rock-salt ScS (space group #225), (110) facet, 7.3 Å thick film by GGA-PBE (remark: doubtful: it includes the strain energy of another functional's geometry) => surface energy per unit area 0.95 J/m^2
tantalum rhenium sulfide TaReS₄ (space group #6), two-dimensional structure, N = 2 layers by PBE+D3(BJ) => cleavage energy E_cl 0.57 J/m^2
ZrTiS3Se (space group P3m1), P substituting for S (site 2 of 3), 1 in 12 by r²SCAN+D3(BJ) (remark: doubtful) => average DOS within approximately ±0.4 eV of the Fermi level 0.226 states/eV per atom
CsCl-type IrAl, (110) facet, 6.3 Å thick film by GGA-PBEsol => vacuum work function 5.08 eV
Si6Ge5Sn (space group P1), neutral Si vacancy (site 3 of 6), 24-atom cell by r2SCAN meta-GGA => average outward movement of the atoms coordinating the defect site -0.217 Å, largest atomic shift in the host crystal 0.509 Å
cesium oxide Cs₂O (space group #58), (001) facet, 10.5 Å thick film by r²SCAN+D3(BJ)-ATM => surface energy per unit area 0.35 J/m^2
strontium lanthanum iodide SrLaI₄ (space group #15), (001) facet, 12.4 Å thick film by GGA-PBE => surface energy per unit area 0.25 J/m^2
lithium iron phosphide LiFeP (space group #129), (100) facet, 9.1 Å thick film by rSCAN (remark: doubtful) => average DOS within approximately ±0.2 eV of the Fermi level 0.551 states/eV per atom
tantalum tungsten selenide TaWSe₄ (space group #187), As-on-Se substitution (AsSe) (next to 3 W), +0.5% equibiaxial strain parallel to (0001), As doping level 2.78% by rev-vdW-DF2 => cell parameter a 3.380 Å, cell parameter along the c axis 12.81 Å, mean dopant-site bond length (CN = 3) 2.561 Å, volume change per atom -0.773 %
iron nickel oxide FeNi₂O₄ (space group #227) by rSCAN (remark: doubtful: it includes the strain energy of another functional's geometry) => ΔH_f -1.00 eV per atom
BP (space group #194), two-dimensional structure, N = 2 layers by DFT-LDA => CBM depth below vacuum 5.23 eV
cubic SrF2 (space group Fm-3m), (311) surface, 10.6 Å film by GGA-PBE => CBM depth below vacuum 1.56 eV
iron titanium sulfide FeTi₂S₄ (space group #12) by GGA-PBE => atomic volume 15.6 A^3/atom
hafnium tantalum niobium carbide HfTaNbC₃ (space group #156), Zr-on-Nb substitution (ZrNb), 1 out of 4 by WC => average DOS within approximately ±0.4 eV of the Fermi level 0.283 states/eV per atom
Si₂CGe (space group #156), (112̄0) facet, 5.2 Å thick film by GGA-PBE (remark: doubtful) => average DOS within approximately ±0.2 eV of the Fermi level 0.147 states/eV per atom
yttrium scandium indium nitride YScInN₃ (space group #156), (112̄0) facet, 5.0 Å thick film by PET-OMAD-S+D3(BJ) (machine-learned potential) => surface energy per unit area 2.84 J/m^2
In₃Al₂P₃As₂ (space group #160), (112̄0) facet, 4.1 Å thick film by GGA-PBE => CBM depth below vacuum 3.61 eV
Y₂Sc₄InGaN₈ (space group #42) by DFT-LDA (remark: doubtful: it includes the strain energy of another functional's geometry) => ΔH_f -1.71 eV per atom
manganese gallium germanide MnGaGe (space group #129), (100) facet, 5.9 Å thick film by r2SCAN meta-GGA => average DOS within approximately ±0.2 eV of the Fermi level 0.421 states/eV per atom, spin polarisation in the vicinity of the Fermi level -8.86 %, maximum local spin moment 3.499 Bohr magnetons
Al₄P₂AsSb (space group #6), Ge-on-As substitution (GeAs), 1 out of 4 by GGA-PBE => cell parameter a 7.000 Å, unit cell dimension b 4.034 Å, cell parameter along the c axis 7.093 Å, mean dopant-site bond length (CN = 4) 2.459 Å, volume change per atom -0.005 %
magnesium zinc oxide MgZnO₂ (space group #160), (112̄0) facet, 4.9 Å thick film by GGA-PBE => CBM depth below vacuum 3.44 eV
1T-TiS2 (space group P-3m1), neutral Ti vacancy, under +1.5% of biaxial strain in the (0001) plane, 27-atom cell, S-rich by PBE+D3(BJ) => E_form 3.26 eV
La₁₀Sn₆ICl (space group #162) by GGA-PBEsol => atomic volume 30.5 A^3/atom
B3 ZnO by HSE06@PBE => calculated VBM–CBM gap 2.34 eV; vs expt.: band gap = 3.27 eV (zinc blende)
W₂Mo₂S₇Te (space group #156), Sc-on-W substitution (ScW) (next to 6 S), 1 out of 6 by PBE+D3(BJ) (remark: doubtful) => total spin moment per cell 0.200 Bohr magnetons, maximum local spin moment 0.057 Bohr magnetons
ScGe2SbTe5 (space group P3m1), neutral Sc-on-Sb antisite, 36-atom cell, from the pure elements by DFT-LDA (remark: doubtful: it includes the strain energy of another functional's geometry) => E_form -2.48 eV
In₂Al₂AsSb₃ (space group #38) by GGA-PBEsol (remark: doubtful) => Θ_D (elastic) 232.0 K
B3 AlP, (110) facet, 5.8 Å thick film by WC (remark: doubtful: it includes the strain energy of another functional's geometry) => surface energy per unit area 1.10 J/m^2
Ni-Au compound NiAu (space group #12) by CHGNet 0.3.0 (machine-learned potential) => atomic volume 14.5 A^3/atom
Zr4Si5Ge3 (space group Cm) by r2SCAN meta-GGA => average DOS within approximately ±0.4 eV of the Fermi level 0.233 states/eV per atom
TaNb2V2N5 (space group P3m1) by PET-MAD-S 1.6 (machine-learned potential) => Hill-averaged shear modulus G_H 228.8 GPa, Young's modulus E in the Hill approximation 539.3 GPa, C11 556.0 GPa, C12 131.0 GPa, C13 100.3 GPa, C33 756.4 GPa
tantalum tungsten telluride TaWTe₄, two-dimensional structure by r2SCAN meta-GGA => vacuum work function 4.99 eV